First-principles data

crystal; case; functional; remark; ΔE(upright or heaped − flat-lying) [eV]
Mg_3 on α-cristobalite SiO2(101) with 4.9 F/nm²; adsorbed without reacting with the surface; r2SCAN+rVV10; "this method missed its lab check; the flat form isn't level"; 0.20
a 4-atom Al cluster on β-Si3N4(10-10) with 4.5 NH2 and 4.5 NH per nm²; unreacted with the surface; rev-vdW-DF2; "the same calculation in r2SCAN+rVV10 missed its lab check; may include a change of the surface itself"; 0.56
5-atom Nb cluster on clean beta-phase Mo2N(001); adsorbed without reacting with the surface; DFT (PBEsol); the same calculation in r2SCAN+rVV10 missed its lab check; -0.12
magnesium cluster containing 3 atoms, supported on cobalt(0001); adsorbed without reacting with the surface; RPBE; "the same calculation in r2SCAN+rVV10 missed its lab check; the program warned about an electronic state"; 2.63
palladium cluster containing 4 atoms, supported on aluminum(111); adsorbed without reacting with the surface; RPBE; "the same calculation in r2SCAN+rVV10 missed its lab check; a larger cell may hold a lower, longer shape; rests on an intact structure that is metastable against reacting with the surface"; 1.63
rhenium cluster containing 5 atoms, supported on copper(100); adsorbed without reacting with the surface; RPBE; the same calculation in r2SCAN+rVV10 missed its lab check; -1.15
a 6-atom Zn cluster on bare cubic TaN(100), distorted; unreacted with the surface; DFT (PBEsol); "the same calculation in r2SCAN+rVV10 missed its lab check; a larger cell may hold a lower, longer shape; a soft, vacancy-free slab, unlike the real crystal"; 0.42
magnesium cluster containing 4 atoms, supported on platinum(111); adsorbed without reacting with the surface; DFT (PBEsol); the same calculation in r2SCAN+rVV10 missed its lab check; 2.26